Calculations on AlAsTe (space group P213) with DFT-r2SCAN yield a G of 42.2 GPa, a Young's modulus E of 105 GPa, a Poisson's ratio (μ) of 0.24, a ρ_calc of 5.52 g/cm³, a K of 67.7 GPa and a universal anisotropy index A^U of 0.63.
Calculations on MgMn4S8 (space group R-3m) with DFT-r2SCAN yield a G of 30.4 GPa, a Young's modulus E of 75.3 GPa, a Poisson's ratio (μ) of 0.24, a ρ_calc of 3.32 g/cm³, a K of 45.6 GPa and a universal anisotropy index A^U of 0.50.
With DFT-r2SCAN, we obtain for In4Au6Sr (space group P-6) a G of 17.0 GPa, a Young's modulus E of 47.3 GPa, a Poisson's ratio (μ) of 0.39, a ρ_calc of 11.8 g/cm³, a K of 70.9 GPa and a universal anisotropy index A^U of 0.62.
With DFT-r2SCAN, we obtain for Ir5W4V (space group P4/mmm) a G of 194 GPa, a Young's modulus E of 490 GPa, a Poisson's ratio (μ) of 0.26, a ρ_calc of 19.8 g/cm³, a K of 343 GPa and a universal anisotropy index A^U of 0.71.
With DFT-r2SCAN, we obtain for Mo2ScTlO8 (space group P-3m1) a G of 19.1 GPa, a Young's modulus E of 49.1 GPa, a Poisson's ratio (μ) of 0.29, a ρ_calc of 4.35 g/cm³, a K of 33.1 GPa and a universal anisotropy index A^U of 0.95.
Calculations on Ti2ZrPb3O9 (space group Cm) with DFT-r2SCAN yield a G of 39.9 GPa, a Young's modulus E of 104 GPa, a Poisson's ratio (μ) of 0.30, a ρ_calc of 7.83 g/cm³, a K of 60.9 GPa and a universal anisotropy index A^U of 6.3.
Calculations on Zn6AuPd (space group P4/mmm) with DFT-r2SCAN yield a G of 37.7 GPa, a Young's modulus E of 103 GPa, a Poisson's ratio (μ) of 0.36, a ρ_calc of 10.1 g/cm³, a K of 125 GPa and a universal anisotropy index A^U of 1.7.
With r2SCAN+rVV10, we obtain for VAgRb2S4 (space group Fddd) a G of 9.6 GPa, a Young's modulus E of 25.0 GPa, a Poisson's ratio (μ) of 0.31, a ρ_calc of 3.46 g/cm³, a K of 20.4 GPa and a universal anisotropy index A^U of 1.8.
Calculations on RuBiYO6 (space group P-31c) with DFT-r2SCAN yield a G of 63.1 GPa, a Young's modulus E of 158 GPa, a Poisson's ratio (μ) of 0.25, a ρ_calc of 6.82 g/cm³, a K of 98.0 GPa and a universal anisotropy index A^U of 0.84.
Calculations on Sn2PtMg2 (space group P-1) with DFT-r2SCAN yield a G of 14.8 GPa, a Young's modulus E of 41.0 GPa, a Poisson's ratio (μ) of 0.38, a ρ_calc of 7.26 g/cm³, a K of 55.2 GPa and a universal anisotropy index A^U of 6.8.
With DFT-r2SCAN, we obtain for CrMn2Fe (space group P4/mmm) a G of 95.8 GPa, a Young's modulus E of 222 GPa, a Poisson's ratio (μ) of 0.16, a ρ_calc of 7.26 g/cm³, a K of 107 GPa and a universal anisotropy index A^U of 0.60.
With DFT-r2SCAN, we obtain for ZnSiAs2 (space group R3m) a G of 36.2 GPa, a Young's modulus E of 92.5 GPa, a Poisson's ratio (μ) of 0.28, a ρ_calc of 4.64 g/cm³, a K of 69.5 GPa and a universal anisotropy index A^U of 0.56. In experiments on ZnSiAs2 (chalcopyrite, I-42d), the density is 4.7 g/cm³.
Calculations on Sc3SiC (space group Pm-3m) with DFT-r2SCAN yield a G of 94.2 GPa, a Young's modulus E of 222 GPa, a Poisson's ratio (μ) of 0.18, a ρ_calc of 3.37 g/cm³, a K of 114 GPa and a universal anisotropy index A^U of 0.13.
Calculations on Mg3RhSn3 (space group P63/mmc) with DFT-r2SCAN yield a G of 25.6 GPa, a Young's modulus E of 67.1 GPa, a Poisson's ratio (μ) of 0.31, a ρ_calc of 5.91 g/cm³, a K of 59.6 GPa and a universal anisotropy index A^U of 0.16.
Calculations on tetragonal Ruddlesden-Popper Hf2Sr3O7 with DFT-r2SCAN yield a G of 86.4 GPa, a Young's modulus E of 216 GPa, a Poisson's ratio (μ) of 0.25, a ρ_calc of 6.89 g/cm³, a K of 146 GPa and a universal anisotropy index A^U of 0.28.
Calculations on CrB-type CoTh with DFT-r2SCAN yield a G of 22.5 GPa, a Young's modulus E of 63.0 GPa, a Poisson's ratio (μ) of 0.40, a ρ_calc of 11.8 g/cm³, a K of 100 GPa and a universal anisotropy index A^U of 3.5.
With DFT-r2SCAN, we obtain for Pd5RuSc6 (space group Cmmm) a G of 38.6 GPa, a Young's modulus E of 105 GPa, a Poisson's ratio (μ) of 0.36, a ρ_calc of 7.12 g/cm³, a K of 127 GPa and a universal anisotropy index A^U of 0.35.
With DFT-r2SCAN, we obtain for Ba4ZnAl3 (space group Pmm2) a G of 11.3 GPa, a Young's modulus E of 29.1 GPa, a Poisson's ratio (μ) of 0.29, a ρ_calc of 3.91 g/cm³, a K of 23.2 GPa and a universal anisotropy index A^U of 2.6.
Calculations on Sn5TeSe5 (space group C2/m) with r2SCAN+rVV10 yield a G of 16.2 GPa, a Young's modulus E of 42.9 GPa, a Poisson's ratio (μ) of 0.33, a ρ_calc of 5.99 g/cm³, a K of 40.6 GPa and a universal anisotropy index A^U of 3.5.
Calculations on Pt2Rh4Zr2B (space group I4/mmm) with DFT-r2SCAN yield a G of 94.0 GPa, a Young's modulus E of 249 GPa, a Poisson's ratio (μ) of 0.33, a ρ_calc of 12.5 g/cm³, a K of 239 GPa and a universal anisotropy index A^U of 0.08.
With DFT-r2SCAN, we obtain for TmPb2SbO6 (space group C2/m) a G of 57.3 GPa, a Young's modulus E of 153 GPa, a Poisson's ratio (μ) of 0.33, a ρ_calc of 9.48 g/cm³, a K of 151 GPa and a universal anisotropy index A^U of 1.0.
Calculations on TeO3 (space group Pnma) with DFT-r2SCAN yield a G of 113 GPa, a Young's modulus E of 257 GPa, a Poisson's ratio (μ) of 0.14, a ρ_calc of 6.18 g/cm³, a K of 116 GPa and a universal anisotropy index A^U of 2.5. In experiments on TeO3 (amorphous), the density is 5075 kg/m³, or 5.075 g/cm³.
With DFT-r2SCAN, we obtain for RuZnTeO6 (space group P42nm) a G of 98.1 GPa, a Young's modulus E of 254 GPa, a Poisson's ratio (μ) of 0.29, a ρ_calc of 6.59 g/cm³, a K of 203 GPa and a universal anisotropy index A^U of 1.3.
Calculations on AlPd4 (space group P213) with DFT-r2SCAN yield a G of 44.8 GPa, a Young's modulus E of 124 GPa, a Poisson's ratio (μ) of 0.38, a ρ_calc of 10.2 g/cm³, a K of 177 GPa and a universal anisotropy index A^U of 0.30.